DFT results

Within LDA, a Cu substitutional on Cd (Cu(Cd)) in rhombohedral ordered Cd₀.₅Zn₀.₅SnO₃ [R3] (substitution level 1/4) is found to have a total magnetic moment per cell of 1 μ_B and a largest on-site spin moment of 0.604 μ_B. The (110) surface of chromatite (CaCrO₄) (slab thickness = 10.4 Å) was studied in PET-OMat-S (machine-learned potential), where its surface energy σ equals 0.41 J/m2. Within HSE06@PBE, monoclinic ordered Ga₀.₂Al₀.₈As(010) surface [Cm] (slab thickness = 8.0 Å) is found to have a calculated bandgap energy of 1.85 eV. Within r2SCAN, neutral B in an interstitial position (Bᵢ) in FeB-type TiSi [Pnma] (Si-rich case, periodic cell with 32 atoms) is found to have a formation energy E_f of 1.46 eV. Within PET-MAD-S 1.6 (machine-learned potential), monoclinic Ga₂AlP₂As(010) surface [Cm] (slab thickness = 7.8 Å) is found to have a surface energy σ of 0.85 J/m2. zircon-type BTaO₄(100) surface (slab thickness = 9.3 Å) was studied in PBEsol, where its ionization energy equals 7.29 eV. A neutral Al vacancy (next to 4 As) in Al4PAs2Sb [P3m1] (32-atom cell, from the pure elements) was studied in PBE+D3(BJ) (remark: doubtful: it includes the strain energy of another functional's geometry), where its formation energy E_f equals 3.29 eV. Within rev-vdW-DF2, monoclinic Hf₂TiS₆ [C2/m] is found to have a cell volume per atom of 20.9 Å³/atom. Within PBEsol, In substituting for Si (site 3 of 3) in SnGe2Si3N8 [Pm] (11.1% In) (remark: doubtful: the moment doesn't fit the electron count, so bands are partly filled on this k-mesh) is found to have a total magnetic moment per cell of 0.553 μ_B and a largest on-site spin moment of 0.158 μ_B. Within PBEsol+D3(BJ), a two-dimensional structure of monoclinic Bi₃SbTe₆ [Cm] (1-layer-thick film) is found to have an ionization energy of 5.24 eV. Within PBEsol, tetragonal Nb₃Ga₂(100) surface [P4/mbm] (slab thickness = 3.5 Å) is found to have an electron work function of 4.30 eV. Sr2HfZrO6 [I4/m] was studied in PBE, where its hole eff. mass (directional harmonic avg.) equals 2.266 m0. Within r2SCAN, WSeTe [P63mc] is found to have a calculated bandgap energy of 0.93 eV. Within PBEsol, a film, in (100) orientation, of NbWGe₂Si₂ (approximately 12 Å thick, indexed in the ordered unit cell, with Hf on the outermost Ge sites) is found to have a nearest-neighbor distance averaged over all atoms of 2.648 Å, a thickness d from the bottommost to the topmost atom of 11.20 Å and a first-neighbor distance from a substitutional site to the film's host atoms of 2.728 Å. Within HSE06, monoclinic TiO₂ [C2] is found to have a calculated maximum gap around the Fermi energy of 5.224 eV and a calculated HOMO-LUMO gap of 5.224 eV. As measured, TiO2 (phase not stated) has a band gap of 3.0 eV (bulk). The (101̄0) surface of cinnabar (HgS) (slab thickness = 4.8 Å) was studied in PBEsol (remark: doubtful: a label or description may not fit the structure that was computed), where its ionization energy equals 5.98 eV. Experiment gives HgS (phase not stated) an ionisation energy of 5.9 eV (photoelectric threshold). Within PET-OMAD-S (machine-learned potential), rhombohedral ordered Ta₀.₈Nb₀.₂C [R3̄m] is found to have a formation energy per atom of -0.68 eV atom⁻¹. Within PW91, δ′-NbN [P63/mmc] is found to have a D(E) averaged from about 0.2 eV below to about 0.2 eV above E_F of 0.205 states/eV per atom and a Fermi-surface average of v_F of 4.492 10⁵ m/s. Within r2SCAN, rhombohedral KInS₂(112̄0) surface [R3̄m] (slab thickness = 5.9 Å) is found to have a nearest-neighbor distance averaged over all atoms of 2.663 Å, a film thickness (nucleus to nucleus) of 4.713 Å and a shortest interatomic distance of 2.407 Å. The (100) surface of Al2GaPAs2 [Imm2] (9.9 Å film) was studied in HSE06@PBE, where its ionization energy equals 5.69 eV. Within GLLB-SC, the neutral Zr self-interstitial (Zrᵢ) in tetragonal ZrO₂ (24-atom simulation cell, -1.2% equibiaxial strain parallel to (001)) is found to have a calculated maximum gap around the Fermi energy of 2.581 eV and a calculated HOMO-LUMO gap of 1.962 eV. In the lab, undoped ZrO2 (tetragonal, P42/nmc) shows a band gap of 5.8 eV. orthorhombic HfSnS₄ [Imma] was studied in PBEsol, where its lattice parameter along the a axis equals 7.199 Å, its cell parameter along the b axis equals 7.296 Å, its lattice parameter c equals 10.40 Å, its ρ equals 5.171 g/cm³, its nearest-neighbor distance averaged over all atoms equals 2.540 Å and its shortest interatomic distance equals 2.526 Å. Within PBEsol, tetragonal NbWO₄(100) surface [P4̄2₁m] (slab thickness = 7.4 Å) is found to have a nearest-neighbor distance averaged over all atoms of 1.933 Å, a film thickness (nucleus to nucleus) of 7.575 Å and a shortest interatomic distance of 1.863 Å. A neutral Pd vacancy defect (v(Pd)) (site 1 of 3) in orthorhombic PtPd₅Si₃ [Amm2] (36-atom host supercell, chemical potentials taken from the elemental phases) was studied in PBEsol, where its formation energy E_f equals 1.64 eV. monoclinic ordered Hf₀.₂₅Zr₀.₂₅Ti₀.₅O₂ [P2] was studied in PBEsol, where its formation energy per atom equals -3.35 eV atom⁻¹. Within PBEsol, cubic InN(110) surface (slab thickness = 14.1 Å) is found to have a surface energy σ of 1.46 J/m2. Within r2SCAN, a film, in (001) orientation, of CrO₂ (thickness ≈ 7 Å, Se substituted for the outermost O) is found to have an electron work function of 5.11 eV. Within optB86b-vdW, orthorhombic FeCo₂NiB₂(110) surface [Fmm2] (slab thickness = 7.2 Å) is found to have a D(E) averaged from about 0.2 eV below to about 0.2 eV above E_F of 0.937 states/eV per atom, a spin polarisation in the vicinity of the Fermi level of -51.70 % and a largest on-site spin moment of 2.539 μ_B. NaCl-type GdSb was studied in LDA, where its calculated bandgap energy equals 0.00 eV. Within PBEsol, a Zn substitutional on Al (Zn(Al)) in rhombohedral GaAlO₃ [R32] (doped with 25% zinc) is found to have a total magnetic moment per cell of 0.998 μ_B and a largest on-site spin moment of 0.120 μ_B. Within PBEsol, Y substituting for Gd in GdCo5 [P6/mmm] (1 in 6) (remark: not the ground state) is found to have an energy of substitution of -0.20 eV. monoclinic In₂Al₅ [C2/m] was studied in RPBE (remark: without LO-TO splitting), where its highest-frequency Γ mode without LO–TO splitting equals 353 1/cm.